Calculated properties

We ran r²SCAN+D3(BJ) on monoclinic TiCl4 [P2/c] (remark: doubtful) and found that its electron effective mass is 4.15 electron masses.
When an isolated sheet of InGaSSe (biaxial in-plane strain ε = -1%) is calculated with DFT (PBEsol), the electron effective mass is 0.22 electron masses.
When orthorhombic CsCu2Cl3 [Cmcm] (+4.5% (001) biaxial strain) is calculated with DFT (PBEsol), the electron effective mass is 0.41 electron masses.
We ran DFT-LDA on monoclinic Ge2Bi2S5 [Cm] and found that its electron effective mass is 0.19 electron masses.
We ran DFT-LDA on triclinic Hf4SO7 [P1] (under uniaxial strain of -2% in the [010] direction) (remark: doubtful) and found that its electron effective mass is 0.97 electron masses.
We ran DFT-LDA on cinnabar (HgS) [P3221] (-1% (0001) biaxial strain) and found that its electron effective mass is 0.70 electron masses. Measurements on unstrained HgS (sphalerite, F-43m) find an electron mass of 0.045 m_e.
When hexagonal WMoSe2Te2 [P-6m2] is calculated with DFT (PBE), the electron effective mass is 0.71 electron masses.
When triclinic Al7P4As2Sb [P1] (in the Ga7P4As2Sb lattice) is calculated with DFT (PBEsol) (remark: doubtful), the electron effective mass is 0.32 electron masses.
When double perovskite Ba2CaMoO6 is calculated with SCAN, the electron effective mass is 0.89 electron masses.
When an isolated sheet of Sb2S3 (biaxial in-plane strain ε = +2.4%) is calculated with DFT (PBE), the electron effective mass is 0.22 electron masses.
When orthorhombic Ba2ZrTiO6 [Pmm2] (under uniaxial strain of -0.8% in the [100] direction) is calculated with DFT (PBEsol), the electron effective mass is 0.68 electron masses.
When cubic perovskite SrSnO3 (under 16 GPa pressure) is calculated with r²SCAN+SOC, the electron effective mass is 0.27 electron masses.